P-3m1 PtS2(0001) on C2/c Li3TaO4(001) by r2SCAN+rVV10 -> interface separation energy 0.411 J/m^2, shortest nearest-neighbour distance across the interface 2.75 Å, interface dipole barrier -0.107 eV